{"formula": "PtMoO4", "sg": "P21212", "xc": "MS-PBEl", "remark": "doubtful: it includes the strain energy of another functional's geometry", "energy relative to the P2/c order [meV/atom]": 44.86}
{"formula": "scandium orthotantalate", "sg": "Pnc2", "xc": "PBEsol", "energy relative to the P2/c order [meV/atom]": 15.46}
{"formula": "zinc tungsten oxide", "sg": "C2", "xc": "r²SCAN", "energy relative to the P2/c order [meV/atom]": 152.4}
{"formula": "gallium orthotantalate", "sg": "P21212", "xc": "PBEsol", "energy relative to the P2/c order [meV/atom]": 46.71}
{"formula": "ZnWSe4", "sg": "Cc", "xc": "PBEsol", "energy relative to the P2/c order [meV/atom]": -38.57}
{"formula": "In4HgTe3", "sg": "Fmmm", "xc": "LDA", "remark": "doubtful: it includes the strain energy of another functional's geometry", "energy relative to the P2/c order [meV/atom]": 48.27}
{"formula": "indium orthoniobate", "sg": "P21212", "xc": "r²SCAN", "energy relative to the P2/c order [meV/atom]": 86.13}
{"formula": "CaCuAuSn2", "sg": "P1", "xc": "HSE06", "remark": "doubtful: it includes the strain energy of another functional's geometry", "energy relative to the P2/c order [meV/atom]": 1.474}